Simulation summary

We ran PET-OMat-S (machine-learned potential) on GaGeN2 (space group No. 194) and found that its second-order elastic constant C44 is 50.78 GPa.